DFT results

We ran r²SCAN on cubic BaSnO3 (Pm-3m) and found that its binding energy of a hydrogen-like acceptor is 145.46 meV, its binding energy of a hydrogen-like donor is 9.58 meV, its orbital radius of a hydrogen-like donor is 41.1 Å and its static permittivity that screens a point charge is 18.3.

When TaSn₂InO₈ (C2/m) is calculated with r²SCAN, the binding energy of a hydrogen-like acceptor is 146.04 meV, the orbital radius of a hydrogen-like acceptor is 3.0 Å, the binding energy of a hydrogen-like donor is 18.21 meV, the orbital radius of a hydrogen-like donor is 22.4 Å and the static permittivity that screens a point charge is 17.6.